crystal & space group & case & method & remark & result \\
\hline
InAl4As2Sb3 & Cm & (010) surface, 8.5 Å film & HSE12 & - & electron affinity 3.82 eV \\
CoMnRuSi & No. 216 & (110)-oriented surface, film thickness 6.1 Å & MACE-MPA-0 (machine-learned potential) & - & E_surf 1.99 J m⁻² \\
Ba₂GaPt & No. 160 & (11-20)-oriented surface, film thickness 9.0 Å & rev-vdW-DF2 & - & theoretical E_gap 0.00 eV \\
Al₂CuYb & No. 12 & neutral vacant Cu site (site 2 of 2), 36-atom cell, chemical potentials of the pure elements & GGA-PBEsol & - & defect formation energy 0.98 eV \\
AgAu₃Ba₂Ga₄ & No. 21 & Ca-for-Ba substitution, substitution level 1/6 & GGA-PBEsol & - & lattice constant a 6.428 Å; b-axis length 6.473 Å; unit-cell edge length c 10.48 Å; average bond length at the dopant site (18 nearest neighbors) 3.488 Å; per-atom volume change ΔV/V_0 -1.569 % \\
NiPt₈ & No. 139 & - & MEAM (force field) & without LO-TO splitting & highest phonon wavenumber at q = 0 (without LO–TO splitting) 186 cm⁻¹ \\
CdCl₂ & - & neutral vacant Cl site in a sheet, 36-atom host supercell & WC & - & net spin magnetic moment per cell 1 μ_B; largest atomic spin magnetic moment 0.056 μ_B \\
Al₂Co₂NiPt & No. 99 & (110)-oriented surface, film thickness 3.9 Å & GGA-PBEsol & - & workfunction 4.81 eV \\